We ran PBE on N3NbV2 [No. 164] (using the Ti2NbN3 cell parameters) and found that its average DOS within approximately ±0.2 eV of the Fermi level is 0.795 states/eV per atom.